Computed values

ωB97X-D3(BJ) predicts that the reaction of NbF4I with HI to form NbF3I2 and HF in the gas phase has a Nb-I distance (new bond in the first product) of 2.60 Å, a Nb-I Mayer bond order (new bond in the first product) of 1.22, a Hirshfeld charge on the Nb in the first product of 0.82 e, a H-F distance (new bond in the second product) of 0.93 Å and a H-F Mayer bond order (new bond in the second product) of 0.97.